DFT results

crystal; system; functional; remark; Al 2p3/2 core ionization energy (relative to the vacuum level of the surface with no adsorbate, calibrated using one experimental peak) [eV]
bare alpha-Al₂O₃ (0001); "surface Al atom (bonded to 3 O, and to O of the adsorbate; 0.3 Å above the adsorbate-free surface's top heavy atom) beside intact adsorbed acetic acid, coverage = 0.73/nm2"; r²SCAN ΔSCF on r²SCAN+rVV10 geometries; "its calibration, in a metal, may not carry over; at best metastable, as a reacted form is lower"; 78.53